Calculated properties

Q: What does DFT (LDA) give for PdRh (space group I41/amd) (uniaxial [001] strain of +3%)?
A: The density of states within about 0.2 eV of the Fermi energy is 1.828 states/eV per atom and the average vF is 2.948 10⁵ m/s.

Q: What does DFT-r2SCAN give for Au2CuSn (space group R3m)?
A: The density of states within about 0.2 eV of the Fermi energy is 0.329 states/eV per atom and the average vF is 10.10 10⁵ m/s.

Task: estimate the r²SCAN+SOC result for In5LaMn (space group P4/mmm).
Answer: density of states within about 0.2 eV of the Fermi energy 0.489 states/eV per atom and largest single-atom μ_orb (magnitude) 0.007 μB

Q: What does HISS give for Co4FePt (space group P6/mmm) (+1.5% [0001]/[11-20] shear strain)?
A: The density of states within about 0.2 eV of the Fermi energy is 0.257 states/eV per atom, the spin polarization near the Fermi level is -21.33 % and the maximum local spin moment is 3.370 μB.

Task: estimate the DFT-r2SCAN result for B3TaTiV (space group Imm2) (same cell size and shape as VTiTaC3).
Answer: density of states within about 0.2 eV of the Fermi energy 0.234 states/eV per atom

Task: estimate the rVV10 result for RhNi4 (space group I4/mmm) (-1% biaxial strain in the (001) plane).
Answer: density of states within about 0.2 eV of the Fermi energy 1.557 states/eV per atom, spin polarization near the Fermi level -61.55 %, maximum local spin moment 0.738 μB, orbital moment m_orb of the most strongly magnetic element 0.058 μB, strain energy 1.731 meV/atom and ⟨σ∥⟩ (tension positive) -2.569 GPa

Q: What does r²SCAN+SOC give for AsAu3BaPb4Sr (space group Pmm2) (same cell size and shape as BaSrAu3Al4As) (remark: doubtful)?
A: The density of states within about 0.2 eV of the Fermi energy is 0.300 states/eV per atom.

Task: estimate the DFT (LDA) result for Hf2RhV3 (space group R-3m) ((0001) plane strained biaxially by +1%).
Answer: density of states within about 0.2 eV of the Fermi energy 0.706 states/eV per atom